DFT results

We ran r²SCAN on Hf4FeCo2 (space group R-3m) and found that its maximum local spin magnetic moment μ_spin within a sphere is 1.01 μB.